Calculated properties

brannerite CdV₂O₆, (010) in-plane biaxial strain of +3%, no out-of-plane cell relaxation by GGA-PBEsol => hole effective mass (harmonic mean over directions) 1.304 m_e, total energy per atom referenced to zero strain 8.912 meV per atom, average in-plane stress (tensile positive) 3.527 GPa
MgSnO3 in Pnma by GGA-PBE (remark: doubtful) => hole effective mass (harmonic mean over directions) 1.919 m_e
trigonal YGa₄AlN₆ in P3m1 by r²SCAN => hole effective mass (harmonic mean over directions) 0.669 m_e
monoclinic PbSi₂N₄ in Pm by WC (remark: doubtful) => hole effective mass (harmonic mean over directions) 1.875 m_e
NaCl-type CaSe, +1.5% [110] uniaxial strain by GGA-PBE => hole effective mass (harmonic mean over directions) 0.408 m_e, total energy per atom referenced to zero strain 1.168 meV per atom, stress along the uniaxial loading direction (positive for tension) 1.072 GPa
wurtzite GaP in P63mc, -1.5% biaxial strain in the (0001) plane, other dimensions held by AM05 => hole effective mass (harmonic mean over directions) 0.257 m_e; vs lab value: unstrained GaP (F-43m): hole mass = 0.6 m_e (weighted average)
beta-NaS in P6₃/mmc, +3% isotropic strain within the (0001) plane by r²SCAN (remark: doubtful) => hole effective mass (harmonic mean over directions) 1.086 m_e
monoclinic Ge₂Si₃O₁₀ in C2 by r²SCAN => hole effective mass (harmonic mean over directions) 2.111 m_e
orthorhombic Ta₂O₅ in Pmmn by vdW-DF => hole effective mass (harmonic mean over directions) 2.224 m_e
strontianite (SrCO3) in Pnma by GGA-PBE (remark: doubtful) => hole effective mass (harmonic mean over directions) 1.931 m_e
Au2BiAsO8 in C2, +3% uniaxial strain along [100] by GGA-PBE (remark: doubtful) => hole effective mass (harmonic mean over directions) 4.180 m_e
cubic CsO₄Cl, under uniaxial strain of +1% in the [110] direction, other dimensions fixed by DFT-LDA (remark: doubtful) => hole effective mass (harmonic mean over directions) 2.716 m_e
cubic NaBiSe₂ in Fd3̄m by GGA-PBE (remark: doubtful) => hole effective mass (harmonic mean over directions) 1.068 m_e
PbTi2SnO6 in P4/mmm by GGA-PBEsol => hole effective mass (harmonic mean over directions) 0.403 m_e
tetragonal BaCaZr₂O₆ in I4̄2m, cell parameters taken from BaSrZr₂O₆ by SCAN (remark: doubtful) => hole effective mass (harmonic mean over directions) 1.450 m_e
monoclinic NbSe₂Br₂ in C2/m by r²SCAN+D3(BJ)-ATM => hole effective mass (harmonic mean over directions) 1.706 m_e
orthorhombic AlTaO₄ in Pbcn, -1% isotropic strain within the (100) plane by GGA-PBE (remark: doubtful: the k-points may have missed a band edge, or a crossing of bands) => hole effective mass (harmonic mean over directions) 1.512 m_e
orthorhombic KLiTa₂O₆ in Pmm2 by DFT-LDA (remark: doubtful) => hole effective mass (harmonic mean over directions) 1.635 m_e
Sr2AlBiO6 in Fm-3m, at 9 GPa by rev-vdW-DF2 (remark: doubtful) => hole effective mass (harmonic mean over directions) 0.948 m_e
orthorhombic B₃P₂As in Cmc2₁ by GLLB-SC => hole effective mass (harmonic mean over directions) 0.339 m_e
monoclinic ZrSiO₄ in C2 by PBE+U (remark: doubtful) => hole effective mass (harmonic mean over directions) 2.224 m_e
monoclinic HfO2 in P21/c by optB86b-vdW => hole effective mass (harmonic mean over directions) 2.323 m_e
hexagonal B₂NP in P6̄m2 by DFT-LDA => hole effective mass (harmonic mean over directions) 0.081 m_e
hexagonal WMoTe₄ in P6̄m2 by DFT-LDA (remark: doubtful) => hole effective mass (harmonic mean over directions) 1.389 m_e
MgPbSe2 in R3m by GGA-PBE => hole effective mass (harmonic mean over directions) 0.656 m_e
monoclinic Cd₂TeSe in Cm by GGA-PBE => hole effective mass (harmonic mean over directions) 0.150 m_e
monoclinic ScGa₄AlN₆ in Cm by GGA-PBE (remark: doubtful) => hole effective mass (harmonic mean over directions) 1.052 m_e
tetragonal SrPbZr₂O₆ in P4/mmm by optB88-vdW (remark: doubtful) => hole effective mass (harmonic mean over directions) 1.590 m_e
In5GaP6 in Pm by DFT-LDA => hole effective mass (harmonic mean over directions) 0.126 m_e
trigonal Ga₄Al₂P₃As₃ in P3m1, -1% [112̄0] uniaxial strain by r²SCAN+D3(BJ) => hole effective mass (harmonic mean over directions) 0.268 m_e
monoclinic HfGeSi₄N₈ in Pm, +2.4% isotropic strain within the (001) plane by GFN1-xTB (tight binding) (remark: doubtful) => hole effective mass (harmonic mean over directions) 2.954 m_e
Zn4Sn2SiGeN8 in P1, -3% biaxial strain in the (001) plane, other dimensions held by GGA-PBE => hole effective mass (harmonic mean over directions) 0.490 m_e, total energy per atom referenced to zero strain 27.96 meV per atom, average in-plane stress (tensile positive) -12.49 GPa